{"compound": "α-SnO", "space_group": "P4/nmm", "system": "F on O's site", "method": "HSE", "remark": "this method missed its lab check", "highest stable charge state [e]": 1, "minimum stable charge state [e]": 0.00}
{"compound": "2×1-reconstructed Si(001) with unrebonded SB steps, otherwise H-terminated", "system": "reaction Ge2H6(g) → Ge2H5* + H* (dissociative adsorption) at two neighbouring atoms of a step's edge (bare Si and bare Si), 4.73 nm² cell", "method": "r²SCAN+rVV10", "R(Ge-Si) in the transition-state geometry, new bond [angstrom]": 3.38, "R(H-Si) in the transition-state geometry, new bond [angstrom]": 1.67, "R(Ge-H) in the transition-state geometry, bond broken [angstrom]": 1.76, "lower bound on ν‡ (imaginary mode, absolute value) [cm⁻¹]": 60}
{"compound": "bare Cu(111) surface", "system": "reaction H2 → H* + H*, 0.88 nm² cell", "method": "r²SCAN+rVV10", "remark": "not checked against measurements", "ΔE_rxn (separated reactants → adsorbed products, surface annealed) [eV]": -0.73}
{"compound": "4H-SiC", "space_group": "P63mc", "system": "interstitial W, 4H polytype, charge +1, spin 1/2, about C3v symmetry, nucleus: Si with 4 C at 1.83 to 1.88 Å, 3.99 Å from the atom with the most spin, mean of 3 alike", "method": "PBEsol on HSE06 geometries", "remark": "the isotropic part lacks core polarization", "²⁹Si isotropic hf coupling (A_xx + A_yy + A_zz)/3 [MHz]": 0.96, "b(²⁹Si) (A∥ = a + 2b) [MHz]": -0.45}
{"compound": "hexagonal La2O3", "space_group": "P-3m1", "system": "Gd on La's site", "method": "DD-RSH-CAM", "remark": "r2SCAN misplaces the host's 4f levels; the carriers may be the host's own; a charge may not be stable; the host's gap may be too wide", "charge-state transition level (+2/0) referenced to the VBM [eV]": 1.71, "charge-state transition level (+2/0) under the CBM [eV]": 4.57}
{"compound": "reaction Mo((CH3)3CN)* → Mo(CH3C(CH2)(CH3)N)* + H* on Mo(110)", "method": "r²SCAN+rVV10//rev-vdW-DF2", "remark": "the same calculation in rev-vdW-DF2 missed its lab check; a bond is so stretched that an adsorbate may be little more than its pieces; a ligand is bound by another atom than usual; the barrier may be too low, as DFT didn't follow the whole path", "activation barrier relative to the adsorbed reactant [eV]": 0.82}
{"compound": "tantalum(III) nitride (TaN)", "space_group": "P-6m2", "system": "(11-20) surface plane, WC-type structure, 16.1 Å slab, with a stepped cut in a cell of 2.88 × 10.17 Å, on one of the slab's two faces, for the N atom 0.14 Å below the outermost atom", "method": "r²SCAN", "remark": "r2SCAN probably overstates the clean faces' magnetism", "net Bader charge [e]": -1.62, "shortest N-Ta interatomic distance, lower of 2 distinct values [angstrom]": 2.069, "d_min(N–Ta), higher of 2 distinct values [angstrom]": 2.07}
{"compound": "gallium mononitride (GaN)", "system": "Ca-on-Ga substitution, charge -1, no free-carrier scattering, 1e20 defects/cm³, averaged over directions", "method": "HSE06 (partly with r²SCAN force constants) + T-matrix and Boltzmann transport", "remark": "the same calculation in r2SCAN missed its lab check on dopants that give free carriers", "κ_L (300 K, defect mass perturbation only) [W/(m·K)]": 194}